We ran PBEsol on tetragonal InPtRhZr (I-4m2) (remark: doubtful) and found that its ρ_ab (phonon-limited, 300 K) is 46.06 μΩ cm, its phonon-limited resistivity along the c axis at room temperature is 17.36 μΩ cm, its dimensionless electron–phonon coupling λ_el-ph is 0.100 and its electron MFP at room temperature is 18.56 nm.

We ran r2SCAN on tetragonal CdAuBaGe2 (I-4m2) and found that its ρ_ab (phonon-limited, 300 K) is 28.48 μΩ cm, its phonon-limited resistivity along the c axis at room temperature is 25.91 μΩ cm, its dimensionless electron–phonon coupling λ_el-ph is 0.480 and its electron MFP at room temperature is 7.800 nm.

When Hf2Ga (I4/mcm) is calculated with PBEsol, the ρ_ab (phonon-limited, 300 K) is 46.77 μΩ cm, the phonon-limited resistivity along the c axis at room temperature is 21.38 μΩ cm, the dimensionless electron–phonon coupling λ_el-ph is 0.496 and the electron MFP at room temperature is 3.676 nm.

When CuPd5As (P4/mmm) is calculated with r2SCAN, the ρ_ab (phonon-limited, 300 K) is 8.982 μΩ cm, the phonon-limited resistivity along the c axis at room temperature is 8.029 μΩ cm, the dimensionless electron–phonon coupling λ_el-ph is 0.203 and the electron MFP at room temperature is 14.63 nm.

When trigonal Al5Ag (P-3m1) is calculated with r2SCAN, the ρ_ab (phonon-limited, 300 K) is 5.051 μΩ cm, the phonon-limited resistivity along the c axis at room temperature is 7.502 μΩ cm, the dimensionless electron–phonon coupling λ_el-ph is 0.439 and the electron MFP at room temperature is 15.43 nm.

We ran PBEsol on tetragonal Sn3NiBa (I4mm) and found that its ρ_ab (phonon-limited, 300 K) is 17.65 μΩ cm, its phonon-limited resistivity along the c axis at room temperature is 25.13 μΩ cm, its dimensionless electron–phonon coupling λ_el-ph is 0.308 and its electron MFP at room temperature is 10.49 nm.

We ran PBEsol on tetragonal Pd4Sc3Y (P4/mmm) and found that its ρ_ab (phonon-limited, 300 K) is 14.51 μΩ cm, its phonon-limited resistivity along the c axis at room temperature is 15.42 μΩ cm, its dimensionless electron–phonon coupling λ_el-ph is 0.426 and its electron MFP at room temperature is 6.152 nm.

We ran r2SCAN on tetragonal Cu2ScSi2 (I4/mmm) and found that its ρ_ab (phonon-limited, 300 K) is 9.405 μΩ cm, its phonon-limited resistivity along the c axis at room temperature is 10.65 μΩ cm, its dimensionless electron–phonon coupling λ_el-ph is 0.172 and its electron MFP at room temperature is 19.61 nm.

We ran r2SCAN on rhombohedral CuAg (R-3m) (in the unit cell of PtCu) and found that its ρ_ab (phonon-limited, 300 K) is 2.009 μΩ cm, its phonon-limited resistivity along the c axis at room temperature is 2.336 μΩ cm, its dimensionless electron–phonon coupling λ_el-ph is 0.161 and its electron MFP at room temperature is 37.20 nm.

When SrNiSiN (P4/nmm) (on the lattice of SrNiGeN) is calculated with PBEsol, the ρ_ab (phonon-limited, 300 K) is 36.55 μΩ cm, the phonon-limited resistivity along the c axis at room temperature is 145.1 μΩ cm, the dimensionless electron–phonon coupling λ_el-ph is 0.360 and the electron MFP at room temperature is 5.504 nm.

When ThCr2Si2-type Rh2BaAs2 is calculated with PBEsol, the ρ_ab (phonon-limited, 300 K) is 35.21 μΩ cm, the phonon-limited resistivity along the c axis at room temperature is 34.77 μΩ cm, the dimensionless electron–phonon coupling λ_el-ph is 0.474 and the electron MFP at room temperature is 4.470 nm.

We ran r2SCAN on trigonal Al2Ga2N3P (P3m1) (remark: doubtful) and found that its ρ_ab (phonon-limited, 300 K) is 33.64 μΩ cm, its phonon-limited resistivity along the c axis at room temperature is 38.07 μΩ cm, its dimensionless electron–phonon coupling λ_el-ph is 0.142 and its electron MFP at room temperature is 50.64 nm.